- W₂Al (I4/mmm): MACE-MPA-0 (machine-learned potential) incompressibility 246 GPa
- white tin (Sn), uniaxial strain ∥ [001]: -0.5%: r2SCAN meta-GGA lowest zone-center optical phonon frequency (negative if imaginary) 47.95 1/cm
- VGa (Cmcm): DFT-LDA D(E) averaged from about 0.2 eV below to about 0.2 eV above E_F 0.584 states/eV per atom, mean Fermi speed 2.966 10⁵ m/s
- spinel Zn₂SnO₄ (Fd-3m): DFT (PBEsol) computed bandgap energy 0.40 eV